First-principles data

With PET-MAD, in a cluster expansion on structures that the potential relaxed and DFT didn't, we obtain for tetragonal BaIrSn2Ge (I4mm, #107) (pair: Ge Sn) (remark: or higher) a temperature of full disorder by a learned potential's cluster expansion of 4000 K.